WHfV₂S₈ [Pmm2, no. 25] / r²SCAN+D3(BJ) / lowest zone-center optical phonon frequency (negative if imaginary) 22.74 cm⁻¹